Computed values

formula, symmetry, system, theory, calculated bandgap energy [eV]
Ga2Nb3C, "P4132, No. 213", -, SOGGA, 0.00
(1 0 0) ZnHg2O3 surface, "Cmc21, No. 36", 10.5 Å thick film, HISS, 1.97
(0 1 0) MoNbTaP3 surface, "Cm, No. 8", 4.9 Å thick film, DFT-HSE06, 0.00
Bi3SbAs4Se4, "Cm, No. 8", -, rev-vdW-DF2, 0.00